First-principles data

HSE06 gives a niobium–lutetium defect pair (Nb_Hf–Lu_Hf) in monoclinic HfO2 (charge +1, spin 1/2, about C1 symmetry, nucleus: Nb with 7 O at 1.89 to 2.25 Å, part of the defect, 3.7 Å from the atom with the most spin) a N↑ − N↓ in the atom's Voronoi cell of -0.002 electrons and an integrated d spin density inside the atomic PAW sphere of -0.002 electrons.